HISS run on Pd8AuZn2 (space group C2/m), (100) surface, 13.1 Å film finished: calculated bandgap = 0.0 eV
DFT-r2SCAN run on Sc4FeCo3, (100) film, about 9 Å thick ({110} on the underlying cubic axes), with Ni for the outermost Co finished: calculated bandgap = 0.0 eV
r²SCAN+D3(BJ) run on Zr₂TiS₄Se₂ (space group No. 8), sheet, 2 layers thick (remark: doubtful) finished: calculated bandgap = 0.6 eV
DFT-HSE06 run on Sr₂HfS₄ (space group No. 55), (100) face, thickness t = 18.2 Å finished: calculated bandgap = 2.5 eV
HISS run on MgHg₃SeTe₃ (space group No. 160) finished: calculated bandgap = 0.4 eV
DFT-HSE06 run on BaPt4Al4, (101) film, about 8 Å thick (on the ordered crystal's own axes), with Zn for the outermost Al finished: calculated bandgap = 0.0 eV
HSE06@PBE run on rock-salt strontium sulfide finished: calculated bandgap = 3.5 eV [experimental value: band gap = 4.1 eV (298 K)]
HSEsol run on Cs₂PbF₆ (space group No. 164) finished: calculated bandgap = 5.9 eV